DFT results

silver tin germanide Ag14SnGe [#38] by DFT-r2SCAN → volume 17.8 A^3/atom
intermetallic Y2Cu6Ga [#164] by DFT-r2SCAN → volume 15.8 A^3/atom